First-principles data

spinel cadmium orthosilicate
functional: hybrid DFT (HSE06)
formation energy: -1.8 eV/atom

Ga12ReTb4 [Im-3m]
functional: DFT (r2SCAN)
formation energy: -0.6 eV/atom

GeTe4Ti [Cmc21]
functional: r²SCAN+D4
formation energy: -0.4 eV/atom

Ba8Ca8GdMo7O48Sr7Ta [P1]
functional: DFT (r2SCAN)
formation energy: -3.0 eV/atom